First-principles data

Q: What does r2SCAN+U+rVV10 give for Ca₄HfO₆ (R-3c, No. 167) (without spin polarization)?
A: The formation energy is -3.37 eV per atom.

Q: What does r2SCANh give for TlBi₇Ga₁₅IrO₃₆ (P1, No. 1)?
A: The volume is 12.9 Å³ per atom.

Task: estimate the r2SCAN result for YPaAs2 (P63/mmc).
Answer: density 8.00 g/cm³, energy above competing phases 73 meV/atom, cohesive energy 5.50 eV/atom and states at Fermi level 0.85 per eV per atom

Task: estimate the r2SCAN+U result for NiAlO(AsO₄) (P-1, No. 2).
Answer: largest atomic moment 1.71 μB, magnetisation 0.00 T and lead of parallel spins over the best other order -4 meV per magnetic atom

Q: What does a search for surface states (r2SCAN) give for forsterite (Mg₂SiO₄)?
A: The computed part of the gap that surface states fill is 1.02 eV, the computed reach of filled surface states into the gap is 0.12 eV and the computed reach of empty surface states into the gap is 0.89 eV.

Task: estimate the DD-RSH-CAM with spin-orbit coupling result for ordered AlSb₀.₇₅As₀.₂₅ (P-43m, No. 215).
Answer: computed band gap 1.28 eV

Q: What does r2SCAN give for GdZr₇O₁₅F (P1, No. 1)?
A: The formation energy is -3.75 eV per atom.

Q: What does r2SCAN give for SrV₂O₆ (Pbcn, No. 60)?
A: The density is 4.27 g/cm³, the energy above competing phases is 23 meV/atom and the cohesive energy is 5.93 eV/atom.

Q: What does r2SCAN give for NiPt₃Zn₄ (I4/mmm, No. 139)?
A: The density is 13.83 g/cm³, the energy above competing phases is 10 meV/atom, the cohesive energy is 3.98 eV/atom and the states at Fermi level is 0.23 per eV per atom.

Q: What does r2SCAN give for the GaSeI (110) surface (I4₁/a, No. 88)?
A: The surface energy is 0.03 J/m².

Task: estimate the the study of doping limits (r2SCAN, against HSE06's band edges) result for ordered Hg₁₇.₅Cd₀.₅O₁₉ (P1, No. 1).
Answer: p-type doping limit above the valence-band top 0.80 eV, n-type doping limit below the conduction-band bottom 1.06 eV and lower doping limit 0.80 eV

Task: estimate the HSE06 result for Ac2Te3O12 (C2/c).
Answer: formation energy -1.70 eV per atom

Task: estimate the r2SCAN+rVV10 result for Ga₅O₆N (P6₃mc, No. 186).
Answer: magnetic moment 0.00 μB per atom

Q: What does r2SCAN+rVV10 give for Na₃SbO (Cmc2₁, No. 36)?
A: The energy above competing phases is 37 meV/atom.

Q: What does the study of adsorption in HSE06+D4 (starting from r2SCAN+rVV10's structures) give for the (100) surface of La6SnTe7 (P21) (remark: at this coverage)?
A: The adsorption energy of H by HSE06+D4 is -0.37 eV.

Task: estimate the r2SCAN result for TiAl₅ (P4/nmm, No. 129).
Answer: magnetic moment 0.00 μB per atom